Calculated properties

formula  space group  case  method  remark  result
diamond cubic Si  Fd-3m  Ca on Si's site, charge +1, 1 unpaired electron, Ca relaxed off the site  r2SCAN  rough, as its spin state depends on the k-points; rough, as an atom is too loosely held to be harmonic; its structure depends on the supercell's size  k_stretch(Ca–Si) for the 2 nearest Si neighbouring Ca or its starting site 4.4 eV/Å²; longitudinal spring constant between calcium and its 3rd through 4th nearest silicon atoms among the neighbors of its relaxed and initial positions 2.8 eV/Å²
interstitial H near the interface of amorphous HfO2 on amorphous InGaZnO4  -  1.0 Å into the amorphous InGaZnO4 from interface 2, bonded to 1 O at charge +1, bonded to 1 Hf + 1 In at charge -1, Fermi level at the VBM of amorphous InGaZnO4, against H2 molecules  HISS  one site in one model; not checked against measurements  E_form(q = +1) -4.28 eV